DFT results

compound  system  theory  remark  ground-state partial charge on Cu from Bader analysis [e]  QTAIM charge of Cu in the presence of the core hole, including the hole's charge [e]
bare Cu(111)  surface Cu atom (bonded to 9 Cu, and to Mo of the adsorbate; 0.2 Å below the adsorbate-free surface's top heavy atom) beside the adsorbed product of the step MoCl5 → MoCl4* + Cl*, coverage 1.14 per nm²  r2SCAN on r2SCAN+rVV10 geometries  the product may have lower forms  -0.14  0.35